Simulation summary

Q: What does r²SCAN+SOC give for Rh replacing vanadium in Cr3Si-type V₃Ge (substitution level 1/24)?
A: The substitutional energy is -1.0 eV.

Task: estimate the PBEsol result for a neutral Co monovacancy in orthorhombic CoZnSnO₄ [Imma] (28-atom supercell, referenced to the pure elements) (remark: doubtful).
Answer: formation enthalpy -0.4 eV

Q: What does optB88-vdW give for the (001) surface of CaIn2Ir4Sn4 [I-42m] (9.6 Å film)?
A: The work function is 4.7 eV.

Q: What does HISS give for the (1 0 1) surface of tetragonal Ru₂CoAl₃ [P4/mmm] (8.4-Å-thick slab) (remark: doubtful: it includes the strain energy of another functional's geometry)?
A: The surface energy σ is 2.2 J/m².

Task: estimate the r²SCAN+rVV10 result for rhombohedral RbWCl₆ [R-3m] (remark: doubtful: the cells may be in different spin or electronic states, so their differences needn't come from the stated change).
Answer: N(E) within ~0.4 eV of EF 0.887 states/eV per atom

Q: What does r²SCAN+rVV10 give for the (1 1 0) surface of monoclinic Pd₂In [C2/m] (14.7-Å-thick slab)?
A: The surface energy σ is 1.8 J/m².

Task: estimate the PBEsol+DMFT result for the (11-20) surface of rhombohedral CoNiCu₂ [R-3m] (4.9-Å-thick slab).
Answer: largest persistent d-electron local moment in the paramagnet 1.499 μ_B, largest instantaneous d-electron local moment 1.805 μ_B and quasiparticle mass enhancement 1/Z 3.654

Q: What does PBEsol give for trigonal diiron silicide [P-3m1]?
A: The N(E) within ~0.4 eV of EF is 0.672 states/eV per atom, the spin polarization near the Fermi level is 22.73 % and the maximum site-projected spin moment is 2.553 μ_B.